Calculated properties

* CCHCH(O)CHC* → CCHCHO* + CHC* on Ir(111): harmonic transition-state theory on optB88-vdW//rev-vdW-DF2 (remark: the same calculation in rev-vdW-DF2 missed its lab check on barriers) log10 of the forward rate constant in s⁻¹ (200 °C) 5.5, log10 of the forward rate constant in s⁻¹ (300 °C) 7.0, log10 of the forward rate constant in s⁻¹ (400 °C) 8.0, log10 of the backward rate constant in s⁻¹ (300 °C, per site at unit coverages) 5.8
* the reaction cyclo[C(CH(CH3)2)CH2CH2CH(CH3)CH2CH2]* → cyclo[C(CH(CH3)2)CH2CH2CH(CH3)CH2CH]* + H* on Ru(0001): harmonic transition-state theory on rev-vdW-DF2 (remark: this method missed its lab check on barriers) log10 of the forward rate constant in s⁻¹ (200 °C) 7.9, log10 of the forward rate constant in s⁻¹ (300 °C) 8.9, log10 of the forward rate constant in s⁻¹ (400 °C) 9.5, log10 of the backward rate constant in s⁻¹ (300 °C, per site at unit coverages) 0.4
* the reaction Ta(NH3)Br4* → Ta(NH2)Br4* + H* on N-terminated ε-TaN(10-11): harmonic transition-state theory on r²SCAN+rVV10//rev-vdW-DF2 (remark: the same calculation in rev-vdW-DF2 missed its lab check on barriers; a reactant or product has no intact minimum) log10 of the forward rate constant in s⁻¹ (200 °C) 1.0, log10 of the forward rate constant in s⁻¹ (300 °C) 3.1, log10 of the forward rate constant in s⁻¹ (400 °C) 4.5
* the reaction CH3CH(CH2)NCHCNCCH2* → CH3CH(CH2)NCHCNC* + CH2* on Ni-terminated δ-Ni2Si(100) (axes b < a < c): harmonic transition-state theory on RPBE//rev-vdW-DF2 log10 of the forward rate constant in s⁻¹ (200 °C) -3.8, log10 of the forward rate constant in s⁻¹ (300 °C) -0.8, log10 of the forward rate constant in s⁻¹ (400 °C) 1.3, log10 of the backward rate constant in s⁻¹ (300 °C, per site at unit coverages) 2.0
* the reaction CH2C(CH)O* + O* → CH2C(C)O* + OH* on Rh(111): harmonic transition-state theory on rev-vdW-DF2 (remark: this method missed its lab check on barriers) log10 of the forward rate constant in s⁻¹ (200 °C, per site at unit coverages) 0.5, log10 of the forward rate constant in s⁻¹ (300 °C, per site at unit coverages) 2.7, log10 of the forward rate constant in s⁻¹ (400 °C, per site at unit coverages) 4.3, log10 of the backward rate constant in s⁻¹ (300 °C, per site at unit coverages) 4.1
* reaction TiCpCl2* → TiCpCl* + Cl* on Al-terminated Al3Ti(110): harmonic transition-state theory on optB88-vdW//rev-vdW-DF2 (remark: the same calculation in rev-vdW-DF2 missed its lab check on barriers) log10 of the forward rate constant in s⁻¹ (200 °C) 9.7, log10 of the forward rate constant in s⁻¹ (300 °C) 10.3, log10 of the forward rate constant in s⁻¹ (400 °C) 10.7, log10 of the backward rate constant in s⁻¹ (300 °C, per site at unit coverages) 11.7
* Mo(NH₂)F₅* → MoF₅* + NH₂* on the Mo/N-terminated β-Mo₂N(001) surface: harmonic transition-state theory on r²SCAN+rVV10//rev-vdW-DF2 (remark: the same calculation in rev-vdW-DF2 missed its lab check on barriers; may include the slab's own magnetism) log10 of the forward rate constant in s⁻¹ (200 °C) 7.2, log10 of the forward rate constant in s⁻¹ (300 °C) 8.0, log10 of the forward rate constant in s⁻¹ (400 °C) 8.6, log10 of the backward rate constant in s⁻¹ (300 °C, per site at unit coverages) -7.1
* reaction Mo((CH3)3CN)2(N(CH3)2)2* → Mo((CH3)3CN)(N(CH3)2)2* + (CH3)3CN* on Mo(110) precovered with 9.1 NH per nm², 1.75 nm² of surface per periodic cell: harmonic transition-state theory on rev-vdW-DF2 (remark: this method missed its lab check on clean surfaces' barriers; it may split as it lands; the layer rearranges into a higher form than its reference, and a lower one may exist; may be too fast, as any rise to the separated fragments isn't counted) log10 of the forward rate constant in s⁻¹ (200 °C) -9.2, log10 of the forward rate constant in s⁻¹ (300 °C) -6.6, log10 of the forward rate constant in s⁻¹ (400 °C) -4.8
* splitting of chemisorbed CH₂CHCHCH into adsorbed CHCHCHCH and a hydrogen adatom on Si-terminated MoSi₂(112) with the tetragonal structure: harmonic transition-state theory on optB88-vdW//rev-vdW-DF2 (remark: the same calculation in rev-vdW-DF2 missed its lab check on barriers; the surface itself rearranges) log10 of the forward rate constant in s⁻¹ (200 °C) -2.6, log10 of the forward rate constant in s⁻¹ (300 °C) 0.1, log10 of the forward rate constant in s⁻¹ (400 °C) 2.0, log10 of the backward rate constant in s⁻¹ (300 °C, per site at unit coverages) 2.2
* surface dissociation step CHCNCH* + * → CHNCC* + H* on Al/Co-terminated CoAl(110): harmonic transition-state theory on r²SCAN+rVV10//rev-vdW-DF2 (remark: the same calculation in rev-vdW-DF2 missed its lab check on barriers; the slab's lower magnetic state isn't used) log10 of the forward rate constant in s⁻¹ (200 °C) 1.5, log10 of the forward rate constant in s⁻¹ (300 °C) 3.6, log10 of the forward rate constant in s⁻¹ (400 °C) 5.1, log10 of the backward rate constant in s⁻¹ (300 °C, per site at unit coverages) 4.9
* bond scission of adsorbed BHCl₂ that gives BCl₂* and H* on tungsten (110): harmonic transition-state theory on optB88-vdW//rev-vdW-DF2 (remark: the same calculation in rev-vdW-DF2 missed its lab check on barriers) log10 of the forward rate constant in s⁻¹ (200 °C) 8.8, log10 of the forward rate constant in s⁻¹ (300 °C) 9.7, log10 of the forward rate constant in s⁻¹ (400 °C) 10.4, log10 of the backward rate constant in s⁻¹ (300 °C, per site at unit coverages) 9.9, log10 of the reaction probability per collision from the gas (300 °C) 0.0
* surface dissociation step PF₂* + * → PF* + F* on Al/Ir-terminated IrAl(110): harmonic transition-state theory on r²SCAN+rVV10//rev-vdW-DF2 (remark: the same calculation in rev-vdW-DF2 missed its lab check on barriers; the saddle has no imaginary mode on a rigid slab; an earlier saddle may be higher) log10 of the forward rate constant in s⁻¹ (200 °C) 7.7, log10 of the forward rate constant in s⁻¹ (300 °C) 8.6, log10 of the forward rate constant in s⁻¹ (400 °C) 9.2
* the reaction Al(C2H5)3F* → Al(C2H5)3* + F* on Al-terminated Al3Ta(110): harmonic transition-state theory on r²SCAN+rVV10//rev-vdW-DF2 (remark: the same calculation in rev-vdW-DF2 missed its lab check on barriers; only an estimate, as no saddle converged) log10 of the forward rate constant in s⁻¹ (200 °C) 2.3, log10 of the forward rate constant in s⁻¹ (300 °C) 4.2, log10 of the forward rate constant in s⁻¹ (400 °C) 5.6, log10 of the backward rate constant in s⁻¹ (300 °C, per site at unit coverages) 5.3
* Ti(N(CH₃)₂)2Cl₂ + AlCl₃ → Ti(N(CH₃)₂)2Cl + AlCl₄ (all species adsorbed on γ-TiAl(110), Al termination): harmonic transition-state theory on r²SCAN+rVV10//rev-vdW-DF2 (remark: the same calculation in rev-vdW-DF2 missed its lab check on barriers; the slab's lower magnetic state isn't used; further bonds break past the saddle) log10 of the forward rate constant in s⁻¹ (200 °C, per site at unit coverages) 1.6, log10 of the forward rate constant in s⁻¹ (300 °C, per site at unit coverages) 3.5, log10 of the forward rate constant in s⁻¹ (400 °C, per site at unit coverages) 4.9, log10 of the backward rate constant in s⁻¹ (300 °C, per site at unit coverages) 6.7
* the reaction CH3CH* → CH3C* + H* on Ni(111): harmonic transition-state theory on rev-vdW-DF2 (remark: this method missed its lab check on barriers) log10 of the forward rate constant in s⁻¹ (200 °C) 12.3, log10 of the forward rate constant in s⁻¹ (300 °C) 12.5, log10 of the forward rate constant in s⁻¹ (400 °C) 12.6, log10 of the backward rate constant in s⁻¹ (300 °C, per site at unit coverages) 6.2
* the reaction CH3CCHCCH3* → CH3CCHCCH2* + H* on Al-terminated RuAl(100): harmonic transition-state theory on rev-vdW-DF2 (remark: this method missed its lab check on barriers) log10 of the forward rate constant in s⁻¹ (200 °C) 0.5, log10 of the forward rate constant in s⁻¹ (300 °C) 2.5, log10 of the forward rate constant in s⁻¹ (400 °C) 4.0, log10 of the backward rate constant in s⁻¹ (300 °C, per site at unit coverages) 4.8